Simulation summary

Calculations on Zr3Ir2Zn (P4/mmm) with r2SCAN yield a permittivity at 633 nm (ε1) of -5.2 and a permittivity at 633 nm (ε2) of 21. Calculations on La2Ni4Sb3As (P-4m2) with r2SCAN yield a states at the Fermi level per eV per atom of its element (As 4p) of 0.20. With r2SCAN+rVV10, we obtain for KTlRuCl6 (C2) a calculated band gap of 0.4 eV. Calculations on Sc2Se (P-3m1) with r2SCAN yield a nearest neighbours (Sc–Se) of 2.71 Å. With HSE06, we obtain for BaPt4As6 (C2/c) a calculated band gap of 0.6 eV. With r2SCAN+rVV10, we obtain for Pd2AuBr6 (C2/m) an energy above hull of 84 meV/atom, a cohesive energy of 2.63 eV/atom, a density of 5.40 g/cm³ and a formation energy with spin-orbit coupling of -0.229 eV/atom. With r2SCAN, we obtain for ZrNi2P2 (P-3m1) a shear modulus of 79.0 GPa, a Young's modulus of 205 GPa, a Poisson ratio of 0.30, a density of 6.28 g/cm³, a hydrostatic bulk modulus of 169 GPa and a universal anisotropy index of 0.20. With r2SCAN, we obtain for NaIrIn5 (P4/mmm) a plasma frequency of 5.46 eV, a rms Fermi velocity of 8.95 ×10⁵ m/s, a resistivity times mean free path of 15.6 ×10⁻¹⁶ Ω m², a lowest plasma frequency of 5.45 eV, a highest plasma frequency of 5.47 eV and a resistivity times mean free path along best axis of 15.5 ×10⁻¹⁶ Ω m².